DFT results

[r2SCAN] AlAs (space group F4̄3m), shear plane (111), shear direction [112̄], isotropic tension held at 2 GPa, remaining stresses relaxed, with the hydrostatically expanded crystal as the stress and strain reference: shortest Al-As distance (among the unstrained crystal's neighbours, at the highest stress) = 2.46 Å, longest Al-As distance (among the unstrained crystal's neighbours, at the highest stress) = 2.58 Å